{"compound": "orthorhombic Pb2Hg2S3Te", "space_group": "Pmmm", "method": "DFT-r2SCAN", "mass per unit volume [g/cc]": 8.386, "mean nearest-neighbour distance [Å]": 2.888, "unit-cell parameter a [Å]": 4.124, "cell length b [Å]": 6.039, "lattice constant c [Å]": 8.263, "mean distance between the lead site and the 6 closest atoms [Å]": 2.952}
{"compound": "monoclinic LiNb3O8 (lithium triniobate)", "space_group": "P21/c", "method": "DFT-r2SCAN", "formation enthalpy [eV per atom]": -2.87}
{"compound": "rhombohedral Ga5NAs3Sb", "space_group": "R3m", "method": "PET-OMat-S (machine-learned potential)", "remark": "without LO-TO splitting", "highest Γ-point phonon frequency [cm^-1]": 546}
{"compound": "orthorhombic Ni2Si (dinickel silicide)", "space_group": "Pnma", "system": "biaxially strained by -2.25% in the (100) plane, cell otherwise fixed", "method": "PET-MAD-S 1.6 (machine-learned potential)", "strain-induced change in total energy [meV/atom]": 16.19, "mean in-plane stress (negative in compression) [GPa]": -11.66}